Calculated properties

r²SCAN predicts that Sb(Nb) in hexagonal NbMoSe₂Te₂ (space group P6̄m2, No. 187) (substituted fraction x = 1/4) (remark: doubtful) has a DOS within ~0.4 eV of E_F of 0.296 states/eV per atom.
r²SCAN predicts that O(N) (site 1 of 3) in orthorhombic ZrTi₄N₅ (space group Immm, No. 71) (10% O substitution) has a DOS within ~0.4 eV of E_F of 0.401 states/eV per atom.
GGA-PBE predicts that tetragonal CdHgTe₂ (space group P4/mmm, No. 123) has a DOS within ~0.4 eV of E_F of 0.409 states/eV per atom.
GGA-PBEsol predicts that Nb(Ti) in trigonal Hf₃TiAl₂C₂ (space group P3m1, No. 156) (substituted fraction x = 1/4) has a DOS within ~0.4 eV of E_F of 0.337 states/eV per atom.
DFT-LDA predicts that orthorhombic Sn₃SiGe₄ (space group Fmm2, No. 42) has a DOS within ~0.4 eV of E_F of 0.054 states/eV per atom and a mixing energy relative to SnGe and SiGe in the Pmma structure of 19.66 meV atom⁻¹.
GGA-PBE gives In(Si) (next to 6 Ni and 3 Pd) in hexagonal Pd₃Ni₃GeSi₂ (space group P6̄, No. 174) (16.7% In substitution) a DOS within ~0.4 eV of E_F of 0.329 states/eV per atom.
r2SCAN+rVV10 predicts that α-AgF₂ (space group Pbca, No. 61) has a DOS within ~0.4 eV of E_F of 0.506 states/eV per atom.
GGA-PBEsol gives monoclinic Ni₄SiGe₃ (space group Pm, No. 6) a DOS within ~0.4 eV of E_F of 0.323 states/eV per atom.